1T-SnS₂, uniaxially strained by -1% along [11̄00]
functional: PBE+D3(BJ)
mean transverse strain: 0.292 %